Hf₂N₂S [Immm, orthorhombic], on the lattice of Hf2N2Se
functional: HSE03
calculated minimum vertical band gap: 2.987 eV

HgIn₄Sb₄S [R3m, rhombohedral], -1% uniaxial strain along [1-100]
functional: CHGNet 0.3.0 (machine-learned potential)
mean atomic volume: 34.3 Å³/atom

ordered Mg₀.₅Zn₀.₅Se [P3m1, trigonal], -2% uniaxial strain along [0001]
functional: WC
mean atomic volume: 24.8 Å³/atom

Ca₂Nb₂O₇ [Cmc2₁, orthorhombic], on the lattice of Sr2Nb2O7
functional: HSE06 hybrid DFT
remark: without LO-TO splitting
highest phonon wavenumber at q = 0 (without LO–TO splitting): 894 cm⁻¹